Calculated properties

Calculations on the electrode reaction [Cu(C$_9$H$_6$NO)(H$_2$O)$_4$]⁺ + e⁻ ⇄ [Cu(C$_9$H$_6$NO)(H$_2$O)] + 3H$_2$O (aqueous) (ligand, in any protonation state: 8-hydroxyquinolinate) with ωB97M-V/C-PCM//B3LYP-D4 with no outer waters and a literature proton hydration energy (remark: the same calculation in ωB97M-V/SMD missed its lab check) yield a standard reduction potential vs. SHE of 0.21 V.

Calculations on the aqueous half-reaction [VOF$_3$(HF)(H$_2$O)] + e⁻ ⇌ [VF$_4$(OH)(H$_2$O)]⁻ with PBE0-D3(BJ)/SMD//B3LYP-D4 with no outer waters and a literature proton hydration energy (remark: the same calculation in ωB97M-V/SMD missed its lab check; the method's mean absolute error on like measurements is 0.38 V) yield a standard reduction potential vs. SHE of 1.15 V.

Calculations on the aqueous reduction reaction [GeF$_2$(OH)$_4$]²⁻ + 2 H⁺ + 2 e⁻ ⟶ [GeOF$_2$]²⁻ + 3 H$_2$O with r2SCAN-D4/SMD//B3LYP-D4 with no outer waters (remark: the same calculation in ωB97M-V/SMD missed its lab check; the method's mean absolute error on like measurements is 0.26 V) yield a standard reduction potential vs. SHE of -0.55 V.

With r2SCAN-D4/SMD//B3LYP-D4 with 12 explicit outer waters, we obtain for the aqueous half-reaction [GeF$_2$(OH)$_2$(H$_2$O)$_2$] + 2 e⁻ ⇌ [GeOF$_2$]²⁻ + 3 H$_2$O (remark: the method's mean absolute error on like measurements is 0.30 V) a standard reduction potential vs. SHE of -0.71 V.

With PBE0-D3(BJ)/SMD//B3LYP-D4 with 12 explicit outer waters, we obtain for the aqueous [Mn(NH$_3$)$_5$(H$_2$O)]³⁺/²⁺ couple (remark: the method's mean absolute error on like measurements is 0.19 V) a standard reduction potential vs. SHE of 0.85 V.

With DLPNO-CCSD(T)/CBS//B3LYP-D4 plus ωB97M-V/SMD solvation with no outer waters and a literature proton hydration energy, we obtain for the aqueous half-reaction [GeF(OH)$_3$(H$_2$O)] + 2 e⁻ ⇌ [GeOF(OH)]²⁻ + 2 H$_2$O (remark: the same calculation in ωB97M-V/SMD missed its lab check; the method's mean absolute error on like measurements is 0.29 V) a standard reduction potential vs. SHE of -1.07 V.

With r2SCAN-D4/SMD//B3LYP-D4 with no outer waters and a literature proton hydration energy, we obtain for the electrode reaction [Cu(C$_3$H$_6$NO$_2$)(H$_2$O)$_4$]⁺ + e⁻ ⇄ [Cu(C$_3$H$_6$NO$_2$)(H$_2$O)] + 3H$_2$O (aqueous) (ligand, in any protonation state: β-alaninate) (remark: the same calculation in ωB97M-V/SMD missed its lab check; the method's mean absolute error on like measurements is 0.26 V) a standard reduction potential vs. SHE of -0.13 V.

With PBE0-D3(BJ)/SMD//B3LYP-D4 with 12 explicit outer waters, we obtain for the aqueous half-reaction [Ir(NH3)3(H2O)3]⁴⁺ + e⁻ ⇌ [Ir(NH3)3(H2O)3]³⁺ (remark: the method's mean absolute error on like measurements is 0.19 V; a species often fell apart among outer waters) a standard reduction potential vs. SHE of 2.14 V.

With ωB97M-V/SMD//B3LYP-D4 with 12 explicit outer waters, we obtain for the aqueous half-reaction [TiOCl$_4$(H$_2$O)]²⁻ + H⁺ + e⁻ ⇌ [TiCl$_4$(OH)(H$_2$O)]²⁻ (remark: the method's mean absolute error on like measurements is 0.19 V) a standard reduction potential vs. SHE of 0.25 V.

With ωB97M-V/C-PCM//B3LYP-D4 with no outer waters and a literature proton hydration energy, we obtain for the electrode reaction [Cu(C$_6$H$_{12}$NO$_4$)(H$_2$O)$_2$]⁺ + e⁻ ⇄ [Cu(C$_6$H$_{12}$NO$_4$)(H$_2$O)] + H$_2$O (aqueous) (ligand, in any protonation state: bicinate) (remark: the same calculation in ωB97M-V/SMD missed its lab check) a standard reduction potential vs. SHE of 0.11 V.

Calculations on the cathodic half-reaction [TiF$_6$]²⁻ + e⁻ → [TiF$_6$]³⁻ in aqueous medium with ωB97M-V/C-PCM//B3LYP-D4 with no outer waters and a literature proton hydration energy (remark: the same calculation in ωB97M-V/SMD missed its lab check) yield a standard reduction potential vs. SHE of -1.53 V.

With ωB97M-V/SMD//B3LYP-D4 with no outer waters and a literature proton hydration energy, we obtain for the aqueous half-reaction [Ce(C2H6O7P2)(H2O)7]²⁺ + e⁻ ⇌ [Ce(C2H6O7P2)(H2O)6]⁺ + H2O (ligand, in any protonation state: 1-hydroxyethane-1,1-diphosphonate) (remark: this method missed its lab check; the method's mean absolute error on like measurements is 0.49 V) a standard reduction potential vs. SHE of 2.16 V.

With PBE0-D3(BJ)/SMD//B3LYP-D4 with 12 explicit outer waters, we obtain for the aqueous half-reaction [As(C6H4O2)(OH)4]⁻ + 2 H⁺ + 2 e⁻ ⇌ [AsO(C6H4O2)]⁻ + 3 H2O (ligand, in any protonation state: catecholate) (remark: the method's mean absolute error on like measurements is 0.19 V) a standard reduction potential vs. SHE of 0.49 V.

Calculations on the 0/−1 couple [CeF4(H2O)4]/[CeF4(H2O)3]⁻ in water, with H2O released with ωB97M-V/SMD//B3LYP-D4 with no outer waters and a literature proton hydration energy (remark: this method missed its lab check; the method's mean absolute error on like measurements is 0.49 V) yield a standard reduction potential vs. SHE of 0.60 V.

With PBE0-D3(BJ)/SMD//B3LYP-D4 with 12 explicit outer waters, we obtain for the aqueous half-reaction [TiF3(OH)(H2O)2] + e⁻ ⇌ [TiF3(OH)(H2O)2]⁻ (remark: the method's mean absolute error on like measurements is 0.19 V) a standard reduction potential vs. SHE of -0.24 V.

With r2SCAN-D4/SMD//B3LYP-D4 with 12 explicit outer waters, we obtain for the electrode reaction [Cu(C$_2$H$_3$O$_3$)(H$_2$O)$_4$]⁺ + e⁻ ⇄ [Cu(C$_2$H$_3$O$_3$)(H$_2$O)] + 3H$_2$O (aqueous) (ligand, in any protonation state: glycolate) (remark: the method's mean absolute error on like measurements is 0.30 V) a standard reduction potential vs. SHE of -0.14 V.

Calculations on the aqueous half-reaction [VOF5]²⁻ + H⁺ + e⁻ ⇌ [VF5(OH)]²⁻ with PBE0-D3(BJ)/SMD//B3LYP-D4 with 12 explicit outer waters (remark: the method's mean absolute error on like measurements is 0.19 V) yield a standard reduction potential vs. SHE of 0.85 V.

Calculations on the aqueous-phase redox equilibrium [GeF$_2$(OH)$_3$]⁻ + 2 e⁻ + 2 H⁺ ⇌ [GeF$_2$(OH)]⁻ + 2 H$_2$O with ωB97M-V/SMD//B3LYP-D4 with no outer waters (remark: this method missed its lab check; the method's mean absolute error on like measurements is 0.49 V) yield a standard reduction potential vs. SHE of -0.14 V.

Calculations on the aqueous half-reaction [TiCl5(H2O)]⁻ + e⁻ ⇌ [TiCl5(H2O)]²⁻ with ωB97M-V/SMD//B3LYP-D4 with 12 explicit outer waters (remark: the method's mean absolute error on like measurements is 0.19 V) yield a standard reduction potential vs. SHE of 0.63 V.

Calculations on the reduction half-reaction [WOF$_3$(OH)(H$_2$O)] + H⁺ + e⁻ ⇌ [WOF$_3$(H$_2$O)$_2$] in aqueous solution with r2SCAN-D4/SMD//B3LYP-D4 with no outer waters (remark: the same calculation in ωB97M-V/SMD missed its lab check; the method's mean absolute error on like measurements is 0.26 V) yield a standard reduction potential vs. SHE of -0.70 V.

Calculations on the aqueous [WO$_2$Cl(OH)$_2$(H$_2$O)]⁻,H⁺/[WOCl(OH)$_3$(H$_2$O)]⁻ couple (one e⁻) with r2SCAN-D4/SMD//B3LYP-D4 with 12 explicit outer waters (remark: the method's mean absolute error on like measurements is 0.30 V) yield a standard reduction potential vs. SHE of -0.76 V.

Calculations on the aqueous half-reaction [TeO2F(OH)3]²⁻ + 2 H⁺ + 2 e⁻ ⇌ [TeO2F(OH)]²⁻ + 2 H2O with r2SCAN-D4/SMD//B3LYP-D4 with no outer waters (remark: the same calculation in ωB97M-V/SMD missed its lab check; the method's mean absolute error on like measurements is 0.26 V) yield a standard reduction potential vs. SHE of 0.84 V.

Calculations on the aqueous half-reaction [WOF(OH)$_2$(H$_2$O)$_2$] + e⁻ ⇌ [WF(OH)$_4$(H$_2$O)]⁻ with PBE0-D3(BJ)/SMD//B3LYP-D4 with no outer waters and a literature proton hydration energy (remark: the same calculation in ωB97M-V/SMD missed its lab check; the method's mean absolute error on like measurements is 0.38 V) yield a standard reduction potential vs. SHE of -1.38 V.

With ωB97M-V/C-PCM//B3LYP-D4 with no outer waters and a literature proton hydration energy, we obtain for the aqueous half-reaction [Cu(C$_5$H$_7$O$_2$)$_2$(H$_2$O)$_2$] + e⁻ ⇌ [Cu(C$_5$H$_7$O$_2$)$_2$]⁻ + 2 H$_2$O (ligand, in any protonation state: acetylacetonate) (remark: the same calculation in ωB97M-V/SMD missed its lab check) a standard reduction potential vs. SHE of -0.46 V.

Calculations on the aqueous half-reaction [GeCl2(OH)2(H2O)] + 2 e⁻ ⇌ [GeCl2(OH)2]²⁻ + H2O with PBE0-D3(BJ)/SMD//B3LYP-D4 with no outer waters and a literature proton hydration energy (remark: the same calculation in ωB97M-V/SMD missed its lab check; the method's mean absolute error on like measurements is 0.38 V) yield a standard reduction potential vs. SHE of -0.47 V.

Calculations on the aqueous-phase redox equilibrium [Sn(C$_2$O$_4$)(OH)$_3$(H$_2$O)]⁻ + 2 e⁻ + 2 H⁺ ⇌ [Sn(C$_2$O$_4$)(OH)]⁻ + 3 H$_2$O (ligand, in any protonation state: oxalate) with ωB97M-V/SMD//B3LYP-D4 with no outer waters (remark: this method missed its lab check; the method's mean absolute error on like measurements is 0.49 V) yield a standard reduction potential vs. SHE of 0.30 V.

Calculations on the aqueous half-reaction [SnCl2(H2O)4]²⁺ + 2 e⁻ ⇌ [SnCl2(H2O)] + 3 H2O with LC-ωPBE-D3(BJ)/SMD//B3LYP-D4 with no outer waters and a literature proton hydration energy (remark: the same calculation in ωB97M-V/SMD missed its lab check; the method's mean absolute error on like measurements is 0.44 V) yield a standard reduction potential vs. SHE of 0.73 V.

With PBE0-D3(BJ)/SMD//B3LYP-D4 with no outer waters and a literature proton hydration energy, we obtain for the single-electron reduction of the dication [TiCl(OH)(H$_2$O)$_4$]²⁺ to the monocation [TiCl(OH)(H$_2$O)$_4$]⁺ in aqueous solution (remark: the same calculation in ωB97M-V/SMD missed its lab check; the method's mean absolute error on like measurements is 0.38 V) a standard reduction potential vs. SHE of 0.74 V.

Calculations on the aqueous redox pair [Cu(C$_7$H$_6$N$_2$)(H$_2$O)$_5$]²⁺ / [Cu(C$_7$H$_6$N$_2$)(H$_2$O)$_2$]⁺ + 3 H$_2$O (ligand, in any protonation state: benzimidazole) with PBE0-D3(BJ)/SMD//B3LYP-D4 with 12 explicit outer waters (remark: the method's mean absolute error on like measurements is 0.19 V) yield a standard reduction potential vs. SHE of 0.39 V.